First-principles data

With r2SCAN+rVV10, we obtain for the reaction SnH4(g) → SnH3* + H* (dissociative adsorption) at two neighbouring rebonded atoms at a step's foot (bare Si and bare Si) on otherwise H-terminated Si(001)-(2×1) with rebonded SB steps (in-plane supercell area 4.73 nm²) a length of the new Sn-Si bond in the product of 2.57 Å and a length of the new H-Si bond in the product of 1.49 Å.